First-principles data

Within non-SCC DFTB (tight binding), cubic SiO2 (space group Fd-3m) ((111)-plane biaxial strain: -0.5%) is found to have a lowest optical phonon at the zone centre (negative if imaginary) of -119.6 cm⁻¹. Within MACE-MPA-0 (machine-learned potential), PbCaO2 (space group P-6m2) is found to have a lowest optical phonon at the zone centre (negative if imaginary) of 84.65 cm⁻¹. monoclinic MgSiO3 (space group C2/m) ((100)-plane biaxial strain: +1.5%) was studied in rigid-ion Morse (force field), where its lowest optical phonon at the zone centre (negative if imaginary) equals 157.7 cm⁻¹. La3TiO6 (space group Pm) was studied in MACE-MPA-0 (machine-learned potential), where its lowest optical phonon at the zone centre (negative if imaginary) equals 78.84 cm⁻¹. Within PET-OMat-S (machine-learned potential), tetragonal ScKN2I2 (space group P4/mbm) is found to have a lowest optical phonon at the zone centre (negative if imaginary) of -59.18 cm⁻¹. hexagonal In2ZnS4 (space group P63mc) was studied in PBE+D3(BJ), where its lowest optical phonon at the zone centre (negative if imaginary) equals 18.43 cm⁻¹. NaCrSe2 (space group R-3m) (+4.5% shear strain between [0001] and [1-100]) was studied in DFT (PBEsol), where its lowest optical phonon at the zone centre (negative if imaginary) equals 103.5 cm⁻¹. Within r2SCAN meta-GGA, hexagonal Ba3P (space group P63/mcm) (at 6 GPa) is found to have a lowest optical phonon at the zone centre (negative if imaginary) of -38.29 cm⁻¹. Within r2SCAN meta-GGA, hexagonal PtLaSb (space group P-6m2) is found to have a lowest optical phonon at the zone centre (negative if imaginary) of -38.64 cm⁻¹. Within DFT (PBEsol), hexagonal NbTaN2 (space group P-6) is found to have a lowest optical phonon at the zone centre (negative if imaginary) of 152.0 cm⁻¹. A two-dimensional crystal of Al2ZnSe4 was studied in DFT (PBEsol), where its lowest optical phonon at the zone centre (negative if imaginary) equals 31.06 cm⁻¹. tetragonal In2Ba (space group P4/nmm) was studied in PBE+D3, where its lowest optical phonon at the zone centre (negative if imaginary) equals 50.24 cm⁻¹. TiSiO4 (space group C2221) was studied in rigid-ion Morse (force field), where its lowest optical phonon at the zone centre (negative if imaginary) equals 19.14 cm⁻¹. tetragonal TaLaO4 (space group P-4m2) was studied in r2SCAN meta-GGA, where its lowest optical phonon at the zone centre (negative if imaginary) equals -218.6 cm⁻¹. SrCaHf2O6 (space group Cmmm) was studied in MACE-MPA-0+D3(BJ) (machine-learned potential), where its lowest optical phonon at the zone centre (negative if imaginary) equals -94.17 cm⁻¹. Within DFT-LDA, antifluorite Li2S (space group Fm-3m) is found to have a lowest optical phonon at the zone centre (negative if imaginary) of 354.7 cm⁻¹ and a mean electronic relative permittivity of 4.016.